First-principles data

Formula; Symmetry; Theory; ΔH_f [eV atom⁻¹]
NbMo3; Fm-3m; r²SCAN; -0.1
trigonal BaCu3GaS4; P3221, trigonal; r²SCAN; -0.9
orthorhombic NpO2(CO3); Imm2, orthorhombic; r2SCAN+rVV10; -2.3
tetragonal Ba2Au3In4Ga; P-4m2, tetragonal; r²SCAN; -0.6
rhombohedral Gd3AmZr4O14; R-3m, rhombohedral; r²SCAN; -3.7
monoclinic CuAu5; C2/m, monoclinic; r²SCAN; 0.0
triclinic Li7Nb8O24; P1, triclinic; r²SCAN; -2.7
tetragonal BaFeZnGa2; P4/mmm, tetragonal; r²SCAN; -0.3